r2SCAN+U shifted to the HSE06 gap predicts that triclinic KFe2O4(O2) (No. 2) has a static refractive index n(0) of 2.53, a high-frequency dielectric constant ε_∞ of 6.41, a n at 589 nm of 3.75, a birefringence Δn at long wavelengths of 0.541, a birefringence (λ = 589 nm) of 1.298 and a direct absorption edge (α = 1 μm⁻¹) of 1.96 eV.
r2SCAN+rVV10 predicts that tetragonal SrLa2SbN (No. 123) has a 5d-projected electron count per La site in the occupied bands of 2.1, a barycentre of the filled part of the La 5d band referenced to the Fermi energy of -2.32 eV, a 4f-projected electron count per La site in the occupied bands of 0.2, a barycentre of the filled part of the La 4f band referenced to the Fermi energy of -2.21 eV, a 5s-projected electron count per Sb site in the occupied bands of 1.6 and a barycentre of the filled part of the Sb 5s band referenced to the Fermi energy of -9.75 eV.
r2SCAN predicts that full-Heusler Ni2ZrSn has a ⟨V_Bader⟩(Ni) of 14.5 Å³, a ⟨V_Bader⟩(Zr) of 13.4 Å³ and a ⟨V_Bader⟩(Sn) of 19.1 Å³.
r2SCAN predicts that orthorhombic DyWC2 (No. 62) has a shear modulus μ of 124 GPa, a Young's modulus of 314 GPa, a Poisson ratio (ν) of 0.26, a crystallographic density D_x of 11.9 g/cm³, a hydrostatic bulk modulus of 219 GPa and a universal anisotropy of 0.10.
r2SCAN predicts that monoclinic BaCa2F7 (No. 12) has an average Bader charge of Ba of 1.73 e, an average Bader charge of Ca of 1.70 e and an average Bader charge of F of -0.73 e.
r2SCAN gives tetragonal ScFe2RuC (No. 123) an average interband ε₂ between 800 and 2500 nm of 27.
r2SCAN+U gives rhombohedral Ba2MnB6O12 (No. 148) a magnetic moment of 0.24 μ_B/atom.
r2SCAN predicts that tetragonal Sc4Mg3In (No. 139) has an average interband ε₂ between 800 and 2500 nm of 26.